{"formula": "breaking of the Si-Ge bond in a cluster model of SiGe, SiH(GeH3)(OH)-GeH3, on reaction with NH2O⁻ in the aqueous phase", "case": "explicit solvation by 3 further H2O, 1 mol dm⁻³ etchant, by an associative mechanism", "xc": "PBE0-D3(BJ)/SMD//B3LYP-D4", "remark": "this method missed its lab check; the change with temperature is unreliable; ωB97M-V's barriers for Ge and SiGe are far above those from measured etch rates", "log10(k_Eyring/s⁻¹) per bond at 80 °C with 1 mol/L etchant": 6.3}
{"formula": "HF2⁻-mediated Ge–Ge scission of Ge(SiH3)2(OH)-GeH3 (a cluster representing SiGe) in aqueous medium", "case": "extra explicit H2O: 3, etchant: 1 mol/L, pathway: direct, no adduct", "xc": "PBE0-D3(BJ)/SMD//B3LYP-D4", "remark": "this method missed its lab check; ωB97M-V's barriers for Ge and SiGe are far above those from measured etch rates", "log10(k_Eyring/s⁻¹) per bond at 25 °C with 1 mol/L etchant": -10.2}
{"formula": "the aqueous oxidation of the Si-Si bond of SiF3-SiH2CH3 (a cluster model of carbon-doped silicon) by peracetic acid", "case": "3 further explicit waters, etchant at 1 mol/L, multistep oxidation", "xc": "r2SCAN-D4/SMD//B3LYP-D4", "remark": "this method missed its lab check; the change with temperature is unreliable", "log10(k_Eyring/s⁻¹) per bond at 80 °C with 1 mol/L etchant": 6.9}
{"formula": "breaking of the Al-N bond in a cluster model of AlN, AlCl2(H2O)-NH2, on reaction with OH⁻ in the aqueous phase", "case": "hydrolysis reaction, 3 additional explicit waters, etchant concentration 1 mol/L", "xc": "DLPNO-CCSD(T)/CBS//B3LYP-D4 plus ωB97M-V/SMD solvation", "remark": "this method missed its lab check; the change with temperature is unreliable; the metal has fewer neighbors than in many solids, so may react far more easily than its film; the metal may hold too few waters; ωB97M-V's barriers on metals are below measured ones", "log10(k_Eyring/s⁻¹) per bond at 80 °C with 1 mol/L etchant": 8.9}
{"formula": "the aqueous oxidation of the Si-Ge bond of SiH2-Ge on an edge of a ten-atom cage cut from silicon and capped with H, as on a (100) face, with Si elsewhere (a cluster model of SiGe) by H2O2", "case": "3 further explicit waters, etchant at 1 mol/L, multistep oxidation", "xc": "PBE0-D3(BJ)/SMD//B3LYP-D4", "remark": "this method missed its lab check; the change with temperature is unreliable; ωB97M-V's barriers for Ge and SiGe are far above those from measured etch rates", "log10(k_Eyring/s⁻¹) per bond at 80 °C with 1 mol/L etchant": -4.1}
{"formula": "Ge–Si bond oxidation by aqueous H2O2/HF in the GeH(SiH3)(OH)-SiH3 cluster model of SiGe", "case": "multi-step oxidation pathway, 3 extra explicit waters, 1 mol L⁻¹ pre-associated etchant", "xc": "ωB97M-V/C-PCM//B3LYP-D4", "remark": "this method missed its lab check; the change with temperature is unreliable; ωB97M-V's barriers for Ge and SiGe are far above those from measured etch rates", "log10(k_Eyring/s⁻¹) per bond at 80 °C with 1 mol/L pre-associated etchant": 1.1}
{"formula": "cleavage of the Hf-O bond in Hf(OSiH3)2(OH)-OSiH3 (a model cluster for Hf silicate) by aqueous HCl", "case": "3 extra explicit H2O, [preassociated etchant] = 1 M, via initial coordination of the entering group to the metal", "xc": "r2SCAN-D4/SMD//B3LYP-D4", "remark": "this method missed its lab check; the change with temperature is unreliable; the metal has fewer neighbors than in many solids, so may react far more easily than its film; the metal may hold too few waters; ωB97M-V's barriers on metals are below measured ones; forms with a further bridge, which can be much lower, were left out", "log10(k_Eyring/s⁻¹) per bond at 80 °C with 1 mol/L pre-associated etchant": 2.1}
{"formula": "H3O⁺-assisted cleavage of the Ga–N bond by HF in water for the Ga(OH)F(H2O)-NHGa(OH)2(H2O) cluster model of GaN", "case": "3 extra explicit H2O, [preassociated etchant] = 1 M, via initial coordination of the entering group to the metal", "xc": "PBE0-D3(BJ)/SMD//B3LYP-D4", "remark": "this method missed its lab check; the change with temperature is unreliable; the metal has fewer neighbors than in many solids, so may react far more easily than its film; the metal may hold too few waters; ωB97M-V's barriers on metals are below measured ones; forms with a further bridge, which can be much lower, were left out", "log10(k_Eyring/s⁻¹) per bond at 80 °C with 1 mol/L pre-associated etchant": 0.6}